Pt2Pb5 in R-3m, on the lattice of Pt2Sn5
functional: BEEF-vdW
density of states within about 0.2 eV of the Fermi level: 0.429 states/eV per atom

tetragonal KSnTe2 in I4/mcm
functional: r2SCAN
density of states within about 0.2 eV of the Fermi level: 0.290 states/eV per atom

monoclinic TlBiS in C2/m
functional: r2SCAN+D3(BJ)
density of states within about 0.2 eV of the Fermi level: 0.351 states/eV per atom

tetragonal Ce2ZnNiN in P4/mmm
functional: rMS-RPBEl
density of states within about 0.2 eV of the Fermi level: 1.874 states/eV per atom

tetragonal Ti2MnIr2CoAl2 in P-4m2
functional: PBEsol
density of states within about 0.2 eV of the Fermi level: 0.335 states/eV per atom
shear modulus (Hill average): 117.5 GPa
Young's modulus (Hill average): 299.8 GPa
elastic constant C11: 386.9 GPa
elastic constant C12: 121.7 GPa
elastic constant C13: 159.2 GPa

Ir2Pt7 in P-31m
functional: rMS-RPBEl
density of states within about 0.2 eV of the Fermi level: 1.569 states/eV per atom

orthorhombic TiV2W in Immm, -3% biaxial strain parallel to (100), zero out-of-plane strain
functional: vdW-DF3-opt2
density of states within about 0.2 eV of the Fermi level: 1.356 states/eV per atom
mean Fermi velocity: 3.234 10⁵ m/s

tetragonal LaAg2Cd2 in I4/mmm, keeping the LaAg2Sn2 lattice
functional: r2SCAN
density of states within about 0.2 eV of the Fermi level: 0.701 states/eV per atom

tetragonal Pb4SSe2Te in I-42m, keeping the Hg4SSe2Te lattice
functional: optB88-vdW
density of states within about 0.2 eV of the Fermi level: 0.249 states/eV per atom

3R-TaS2 in R3m
functional: SCAN
density of states within about 0.2 eV of the Fermi level: 0.751 states/eV per atom
mean Fermi velocity: 2.686 10⁵ m/s

orthorhombic CrMn3Ni2 in Amm2, ε_biax = +2.4% in the (001) plane
functional: r2SCAN
density of states within about 0.2 eV of the Fermi level: 1.332 states/eV per atom
mean in-plane stress, positive in tension: 9.927 GPa

cubic CaCd in Fd-3m
functional: HSE06
density of states within about 0.2 eV of the Fermi level: 0.139 states/eV per atom

Hf2NbTl in Cmcm
functional: r2SCAN+SOC
density of states within about 0.2 eV of the Fermi level: 0.829 states/eV per atom

hexagonal NiAuPd3Al in P-6m2
functional: r2SCAN
remark: doubtful
density of states within about 0.2 eV of the Fermi level: 0.430 states/eV per atom

tetragonal BaPtSi3 in I4mm, -4.5% biaxial strain parallel to (001), zero out-of-plane strain
functional: WC
density of states within about 0.2 eV of the Fermi level: 0.283 states/eV per atom
energy relative to the unstrained cell: 64.84 meV/atom
mean in-plane stress, positive in tension: -13.18 GPa

orthorhombic Rh2Cu7 in Fmmm
functional: HSE06
density of states within about 0.2 eV of the Fermi level: 0.437 states/eV per atom

tetragonal Ta2MnRu3 in P4/mmm
functional: r2SCAN
density of states within about 0.2 eV of the Fermi level: 0.373 states/eV per atom
spin polarisation near the Fermi level: 14.53 %
largest spin moment on one atom: 3.973 μB

trigonal Hf2Pd3Si4 in P-3m1
functional: AM05
density of states within about 0.2 eV of the Fermi level: 0.459 states/eV per atom

SrPd2CdAl in I-4m2, on the lattice of SrPd2GaAl
functional: rSCAN
density of states within about 0.2 eV of the Fermi level: 0.414 states/eV per atom

cubic CoCu in Pm-3m, at 10 gigapascals
functional: PBEsol
density of states within about 0.2 eV of the Fermi level: 0.792 states/eV per atom
mean Fermi velocity: 3.454 10⁵ m/s
spin polarisation near the Fermi level: -71.28 %
largest spin moment on one atom: 1.368 μB
enthalpy relative to the P-3m1 structure: 222.7 meV/atom

cubic V in Pm-3n
functional: OFR2
density of states within about 0.2 eV of the Fermi level: 1.240 states/eV per atom

rocksalt ScSe in Fm-3m, ε_biax = -4.5% in the (111) plane
functional: r2SCAN
density of states within about 0.2 eV of the Fermi level: 0.543 states/eV per atom
mean Fermi velocity: 6.633 10⁵ m/s
energy relative to the unstrained cell: 30.53 meV/atom
mean in-plane stress, positive in tension: -5.474 GPa

orthorhombic FeCoPtNi in Pmmm, +0.5% uniaxial strain parallel to [010]
functional: PBEsol
density of states within about 0.2 eV of the Fermi level: 0.756 states/eV per atom
mean Fermi velocity: 3.602 10⁵ m/s
spin polarisation near the Fermi level: -39.14 %
largest spin moment on one atom: 2.849 μB
energy relative to the unstrained cell: 0.152 meV/atom
uniaxial stress, positive in tension: 0.893 GPa

trigonal HfZr2C2 in P3m1
functional: r2SCAN+rVV10
density of states within about 0.2 eV of the Fermi level: 0.232 states/eV per atom